LDA (VWN) gives Ga substituting for Ta (site 1 of 3) in TaSe2 (P-6m2) (25% Ga) a density of states within about 0.4 eV of the Fermi energy of 0.662 states/eV per atom.
HSE06 gives the Va_Au^× defect in AuNiSb (F-43m) (24-atom cell) a density of states within about 0.4 eV of the Fermi energy of 0.438 states/eV per atom.